{"formula": "NiPt", "sg": "Pmma", "xc": "DFT-PBEsol", "theoretical band-gap energy [eV]": 0.0, "experiment": "Pt0.5Ni0.5 (alloy, disordered fcc, Fm-3m): band gap 0 eV (a metal, no gap)"}
{"formula": "K2Na2PoSe", "sg": "P4/nmm", "xc": "DFT-PBEsol", "GH [GPa]": 9.72, "Young's modulus E in the Hill approximation [GPa]": 24.82, "C11 [GPa]": 33.83, "C12 [GPa]": 5.80, "C13 [GPa]": 14.25}
{"formula": "BSe", "sg": "R-3m", "xc": "TASK", "theoretical minimum direct band gap [eV]": 3.654}
{"formula": "TiPt2S4Te2", "sg": "C2/m", "xc": "MVS", "remark": "doubtful: the gap is so narrow that the bands may be inverted", "directionally averaged hole effective mass (harmonic mean) [m_e]": 0.291}
{"formula": "Nb8Ga", "sg": "I4/mmm", "xc": "PET-OMAD-S (machine-learned potential)", "K0 [GPa]": 149}
{"formula": "WZnAl2", "sg": "I4/mmm", "xc": "MS-PBEl", "average volume per atom [Å^3/atom]": 15}
{"formula": "Ba2CuInO3S", "sg": "P4/nmm", "case": "+4.5% [110]/[001] shear strain", "xc": "TPSS", "remark": "doubtful: the cells may differ in a second way, such as a distortion that only some of them made, so their differences needn't come from the stated change", "E_strain [meV per atom]": 4.917}
{"formula": "BaTaP2", "sg": "R-3m", "xc": "PET-MAD-S 1.6 (machine-learned potential)", "average volume per atom [Å^3/atom]": 22}
{"formula": "ZnBr2", "case": "sheet", "xc": "HSE06@PBE", "E_vac − E_CBM [eV]": 3.0}
{"formula": "C14H9I", "sg": "Pnma", "case": "at p = 3 GPa", "xc": "vdW-DF2", "theoretical minimum direct band gap [eV]": 2.223}
{"formula": "NbFe2Al", "sg": "P4/mmm", "xc": "DFT-PBEsol", "average volume per atom [Å^3/atom]": 13}
{"formula": "Pd3NiZn2", "sg": "P4/mmm", "xc": "MS0", "density of states N(E) averaged over approximately EF ± 0.2 eV [states/eV per atom]": 0.403, "electron spin polarization in an energy window around EF [%]": -34.70, "largest on-site spin moment [Bohr magnetons]": 0.951}